{"compound": "V2H", "space_group": "C2/m", "method": "r2SCAN", "remark": "elastically unstable", "second-order elastic constant C46 [GPa]": -29.4}
{"compound": "Ba2 Mn2 N1 P2", "space_group": "C2/m, #12", "method": "r2SCAN", "second-order elastic constant C44 [GPa]": 33.0, "second-order elastic constant C55 [GPa]": 37.6, "second-order elastic constant C66 [GPa]": 41.1, "second-order elastic constant C15 [GPa]": -2.7, "second-order elastic constant C25 [GPa]": 9.8, "second-order elastic constant C35 [GPa]": -5.8}